Computed values

Mo3W2Ta4 (No. 139) by DFT (r2SCAN) → mean atomic volume 17 Å³ per atom
Ga2InN3 (No. 36) by a search for hops corrected in HSE06 (with a learned potential, which alone relaxed some or all structures) → copper interstitial migration energy along the most favorable pathway (HSE06) 0.938 eV
Ag2S3 (Fdd2), P on S's site by the study of a defect (r²SCAN+rVV10, along one configuration coordinate) → total Huang-Rhys (HR) factor of the defect centre 6.0, room-temperature linewidth of the acceptor emission band 0.24 eV
InCd2LiSe4 (No. 8) by DFT (r2SCAN) (remark: no self-trapped carrier was found) → hole self-trapping energy 0.00 eV
Si2Se (No. 63), P(i) defect by the study of a defect (r²SCAN+rVV10, against HSE06's band edges) → mid-gap defect formation energy in the most favourable chemical-potential limit 2.51 eV, ΔEf of the interstitial (EF at mid-gap, μ of the pure element) 2.17 eV
stannite CuZn2InS4 (I-42m) by DFT (r2SCAN) → formation energy per atom -0.8 eV/atom
Hf2CsCl9 (No. 13) by r²SCAN+rVV10 → density 3.95 g/cm3, energy above the convex hull of competing phases -3 meV atom⁻¹, cohesive energy 4.43 eV/atom
Bi6SbO12 (No. 148), (11-20) surface by DFT (PBEsol) → work function φ 4.7 eV